Within PBEsol, Sr4SeTe3 in Cmmm is found to have a transverse wave speed cT in a polycrystalline solid of 2.184 km s⁻¹ and an elastic Debye temperature θD of 221.7 K.
Within PBEsol, WCa2S5 in C2 is found to have a transverse wave speed cT in a polycrystalline solid of 1.560 km s⁻¹ and an elastic Debye temperature θD of 178.0 K.
Within r2SCAN, LuAc3O6 in Cm is found to have a transverse wave speed cT in a polycrystalline solid of 2.005 km s⁻¹ and an elastic Debye temperature θD of 257.5 K.
SnPbAgLiS2Se2 in P1 was studied in SevenNet-0 (machine-learned potential), where its transverse wave speed cT in a polycrystalline solid equals 1.238 km s⁻¹ and its elastic Debye temperature θD equals 138.5 K.